We ran r2SCAN on an O atom (bonded to 4 Zn; 3.66 Å from the defect) at an O vacancy holding two H (charge +2; as one H on metal and a hydroxyl; the missing O was bonded to 4 Zn; nearest metals Zn at 2.0 Å, Zn at 2.3 Å, Zn at 2.3 Å, Zn at 2.3 Å and Zn at 3.5 Å) in amorphous indium gallium zinc oxide with an atomic ratio of In:Ga:Zn = 1:1:4 (remark: such values missed their lab check; a learned potential made the glass) and found that its C_Q (e²qQ/h) of ¹⁷O is 1.79 MHz and its EFG tensor asymmetry is 0.63.

When a free pair of neutral argon and zinc atoms (lowest state found, referenced to the free atoms) is calculated with scalar-relativistic ωB97M-V (remark: not checked against measurements), the V(r = 0.5 Å) is 1047.5 eV, the V(r = 0.6 Å) is 567.0 eV, the V(r = 0.7 Å) is 318.6 eV, the V(r = 0.8 Å) is 192.0 eV, the V(r = 0.9 Å) is 122.8 eV and the V(r = 1 Å) is 81.37 eV.

We ran RPBE on rescaled r²SCAN geometries on a freestanding (110) thin film (t = 0.7 nm) of tantalum [Im-3m] (3-monolayer film, J ∥ [001], 300 K) (remark: not checked against measurements) and found that its ballistic conductance per unit width at E − EF = -0.2 eV is 15.2 G₀/nm, its ballistic conductance per unit width at E − EF = -0.1 eV is 15.8 G₀/nm, its ballistic conductance per unit width at E − EF = +0.1 eV is 16.5 G₀/nm and its ballistic conductance per unit width at E − EF = +0.2 eV is 15.1 G₀/nm.

We ran DD-r²SCAN on an indium-vacancy complex (VSi–InSi) in diamond cubic silicon (most stable configuration of each charge state) (remark: the spin is unsure) and found that its lowest diagonal component of the elastic dipole tensor in its principal axes, for charge state -1 and a Fermi level at the valence band edge (positive if it swells the crystal) is -18.9 eV, its median eigenvalue of Pij for q = -1 and EF = Ev (positive = lattice expansion) is -1.2 eV and its highest elastic dipole principal value for the defect with charge -1, Fermi level at the top of the valence band (expansion positive) is -1.2 eV.

When a Ga atom (bonded to 6 O at 1.85 to 2.10 Å) in amorphous In-Ga oxide (In:Ga = 1:5) (defect-free, quenched sample 1) is calculated with LAK on r²SCAN geometries (remark: such values missed their lab check; a learned potential made the glass), the ⁷¹Ga C_Q is -19.0 MHz.

When Ge on N's site in β-Si3N4 [P63/m] (charge -2, spin 1/2, on the N site with 3 Si at a mean 1.74 Å, about Cs symmetry, nucleus: N with 3 Si at 1.67 to 1.83 Å, 1.83 Å from the atom with the most spin, mean of 2 alike) is calculated with PBEsol on HSE06 geometries (remark: this charge is never the stable one), the ¹⁴N isotropic hyperfine coupling constant is 60.6 MHz, the nitrogen-14 anisotropic hyperfine parameter (A∥ − a)/2 is 3.51 MHz, the ¹⁴N quadrupole coupling constant e²qQ/h is -1.67 MHz and the Voronoi spin population of the atom is 0.096 electrons.

We ran ωB97M-V//r²SCAN+rVV10 with a CCSD(T) cluster correction on the etch step (*O)3Si(OH) + HF(g) → (*O)2SiF(OH) + *OH (HF breaking the Si-O back bond) on SiO2(101) (α-cristobalite) with a surface hydroxyl density of 4.9 nm⁻² in the form of single silanols (1.63 nm² supercell) (remark: not checked against measurements) and found that its initial-state adsorption energy E_ads (negative values indicate binding) is -0.62 eV and its energy of reaction, separated reactants to product is 0.19 eV.

We ran HSE06 on r²SCAN geometries on a Ga atom (bonded to 4 O; 3.67 Å from the defect) at an O vacancy holding one H (charge +1; as H on metal; the missing O was bonded to 4 Ga; nearest metals Ga at 1.8 Å, Ga at 2.1 Å, Ga at 2.2 Å, Ga at 2.3 Å and Ga at 3.4 Å) in Ga2O3 in the amorphous phase (remark: such values missed their lab check; a learned potential made the glass) and found that its ⁷¹Ga C_Q is 16.7 MHz.